{"compound": "tetragonal BaSe2S", "space_group": "P-42_1m", "method": "the RPA on formation and cohesion (on r²SCAN's orbitals)", "atomisation energy per atom within the random phase approximation (RPA) [eV per atom]": 3.55, "formation energy E_f at the RPA level [eV per atom]": -1.23}
{"compound": "monoclinic Th2C2Sb", "space_group": "C2/m", "method": "r2SCAN", "formation enthalpy [eV per atom]": -0.72}
{"compound": "HfCr2", "space_group": "Fd-3m", "system": "no spin", "method": "r2SCAN", "calculated band gap [eV]": 0.00}
{"compound": "chalcopyrite TlCuS2", "method": "r2SCAN", "bulk elastic modulus [GPa]": 64}
{"compound": "orthorhombic Tl2LaBr5", "space_group": "Pnma", "method": "DD-r²SCANH with spin-orbit coupling", "calculated band gap [eV]": 4.53}
{"compound": "trigonal BaMgO2", "space_group": "P3_121", "system": "(02-21) surface", "method": "r2SCAN", "surface formation energy [J/m^2]": 1.10}
{"compound": "GeH3Cl", "space_group": "Cmc21", "method": "HSE06", "calculated direct band gap [eV]": 6.02}
{"compound": "CuAsTe", "space_group": "Pnma", "system": "(100) surface", "method": "r²SCAN+rVV10", "electron work function [eV]": 4.46}